W2AuAl5 (P4/mmm) (at 5 GPa) was studied in PBE, where its volume equals 15 Å³/atom.
CCrNbSi (R3m) was studied in PET-OMat-S (machine-learned potential), where its volume equals 13 Å³/atom.
Within LDA, AlN5Sc3Y (Cm) (-0.5% biaxial strain in the (010) plane) is found to have a calculated band gap of 0.2 eV.
CdF2I2K2 (P4/mmm) was studied in PBEsol+D3 (remark: doubtful: it includes the strain energy of another functional's geometry), where its formation energy equals -1.9 eV/atom.
YInSc2Al2N6 (C2) (-0.8% uniaxial strain along [010]) was studied in PET-OMAD-S (machine-learned potential), where its energy relative to the unstrained cell equals 0.831 meV/atom and its uniaxial stress, positive in tension equals -2.930 GPa.
AlGa2O6Sc (R3) (+0.5% uniaxial strain along [11-20]) was studied in PBE, where its calculated band gap equals 3.8 eV.
Al2Ru (I4/mmm) was studied in PBEsol (remark: without LO-TO splitting), where its highest zone-center phonon equals 451 cm-1.
Al4Ni3 (C2/m) (-1% uniaxial strain along [010]) was studied in PBEsol, where its lattice constant a equals 11.32 Å, its lattice constant b equals 3.802 Å, its lattice constant c equals 4.769 Å, its density equals 4.820 g/cm³, its mean distance to the nearest neighbour equals 2.389 Å and its shortest distance from Al to its first shell of neighbours equals 2.375 Å.